Within r2SCAN on HSE06 geometries, a Mo interstitial defect in GaN (charge +1, spin 1/2, about C3v symmetry, nucleus: N with 4 Ga at 1.92 to 2.20 Å and 1 Mo at 2.25 Å, 2.25 Å from the atom with the most spin, mean of 3 alike) is found to have a quadrupole coupling eQVzz/h of ¹⁴N of 0.67 MHz and a net spin on the atom (in its Voronoi cell) of 0.050 electrons.
Within r2SCAN on HSE06 geometries, Hf on Al's site next to interstitial H in wurtzite AlN [P63mc] (charge -1, spin 1/2, about C1 symmetry, nucleus: N with 4 Al at 1.86 to 1.91 Å, 3.62 Å from the atom with the most spin) is found to have a quadrupole coupling eQVzz/h of ¹⁴N of -0.20 MHz and a net spin on the atom (in its Voronoi cell) of 0.052 electrons.